RPBE//r2SCAN+rVV10 gives the reaction Hf* + 4 Cl* + 3 H2(g) → Hf vacancy + HfH3Cl(g) + 3 HCl(g) at a top Hf atom (originally bonded to 4 O and 3 Cl) on chlorinated (-111)-oriented slab of monoclinic HfO2 with 9.2 × 10¹⁴ chlorine atoms per cm² (surface area of 1.31 nm² per cell) (remark: r2SCAN+rVV10 missed its lab check on which materials etch; includes the strain of a crowded layer; may include a rearrangement of the surface) an energy of the overall reaction per atom removed of 3.46 eV.